We ran r2SCAN on ordered Al0.25In0.75P0.5As0.25Sb0.25 (Cm) (remark: doubtful: it includes the strain energy of another functional's geometry) and found that its formation energy is -0.3 eV per atom.
When a substitutional iodine impurity at the selenium site (I(Se)) in ZrHf2S5Se (P3m1) (1 in 4) is calculated with PBE+D3(BJ) (remark: doubtful), the cell spin magnetic moment is 0.249 μ_B and the largest single-site spin moment (m_max) is 0.031 μ_B.
We ran PBEsol on a neutral silicon monovacancy (V(Si)) in TiSi2O6 (C222) (36-atom cell, from the pure elements) and found that its formation enthalpy is 13.2 eV.
When Ga2InB3N3P3 (P31m) is calculated with PET-MAD-S 1.6 (machine-learned potential), the formation energy is -0.4 eV per atom.
When SnMgSiO5 (Amm2) is calculated with r2SCAN, the mass per unit volume is 4.693 g/cc, the mean nearest-neighbor separation is 1.862 Å, the cell length a is 9.824 Å, the b-axis length is 3.707 Å, the unit-cell parameter c is 9.758 Å and the average distance between Si and its 6 nearest neighbours is 1.848 Å.
When Ir3NiPt2Cu3 (P31m) is calculated with PET-OMat-S (machine-learned potential), the polycrystalline transverse sound velocity is 2.381 km s⁻¹ and the Debye temperature from elastic constants is 331.9 K.
When a neutral Zr vacancy (site 3 of 3) in Hf3Zr3N4O6 (Cm) (32-atom cell) is calculated with PBE, the cell spin magnetic moment is 4 μ_B and the largest single-site spin moment (m_max) is 0.941 μ_B.
We ran PBEsol on the (010) surface plane of FeCo (Imma) (7.9 Å film) and found that its γ_surf is 2.7 J/m^2.
We ran PBE on neutral silicon on the cobalt site (Si(Co)) in NiCo2Si6 (I4/mmm) (45-atom cell, from the pure elements) and found that its formation enthalpy is 2.9 eV.
When the neutral oxygen interstitial (O(i)) in GeSb2Te4 (R3m) (28-atom cell, from the pure elements) is calculated with r2SCAN+rVV10 (remark: doubtful: it includes the strain energy of another functional's geometry), the formation enthalpy is -1.0 eV.
When a neutral tungsten monovacancy (V(W)) in TaWO4 (P-42_1m) (24-atom cell, from the pure elements) is calculated with SCAN (remark: doubtful: it includes the strain energy of another functional's geometry), the formation enthalpy is -0.1 eV.
We ran PBE on a neutral calcium monovacancy (V(Ca)) (next to 2 C, 6 Ca and 12 Si) in Ca2Si3C (R32) (24-atom cell, from the pure elements) and found that its formation enthalpy is 2.1 eV.
We ran HSE06 on a two-dimensional (2D) nanosheet of Sb2SeTe2 (R-3m) (3 layers) (remark: doubtful) and found that its electron affinity χ is 4.1 eV.
When AuInSb2 (P3m1) is calculated with PBEsol, the cell length a is 4.278 Å and the unit-cell parameter c is 7.818 Å.
When a substitutional vanadium impurity at the tungsten site (next to 1 Ge and 9 Si) in W3GeSi5 (Fmm2) (1 in 9) is calculated with PET-OMat-S (machine-learned potential), the substitution energy is -0.4 eV.
When Ni3Pt3Fe2 (P4mm) is calculated with MACE-MPA-0 (machine-learned potential), the formation energy is -0.2 eV per atom.
We ran rSCAN on Ag12AlSiSb2 (Fmm2) and found that its DOS near EF (about ±0.4 eV) is 0.247 states/eV per atom.
We ran PBE on a neutral H interstitial in TiW2B6 (R-3m) (36-atom cell) and found that its DOS near EF (about ±0.4 eV) is 0.384 states/eV per atom.
When MgZnIn4O8 (F-43m) is calculated with LDA, the volume per atom is 12 Å3/atom.
When CuAu-ordered AlInAs2 (P-4m2) is calculated with LDA, the Debye temperature from elastic constants is 302.0 K.
When NiPt5Ge3Si (Amm2) is calculated with r2SCAN, the DOS near EF (about ±0.4 eV) is 0.389 states/eV per atom.
When the (11-20) surface plane of SnSi5 (P3m1) (6.0 Å film, hydrogen-capped) is calculated with r2SCAN, the calculated minimum direct energy gap is 1.698 eV.
When C (Fd-3m) is calculated with PBE, the cell length a is 3.571 Å. As measured, it has a = 3.567 Å (diamond, 298 K, recovered after high-pressure laser heating, powder XRD).
When a neutral chlorine monovacancy (V(Cl)) in HfNCl (R-3m) (24-atom cell, from the pure elements) is calculated with SevenNet-l3i5 (machine-learned potential) (remark: doubtful: it includes the strain energy of another functional's geometry), the formation enthalpy is 3.1 eV.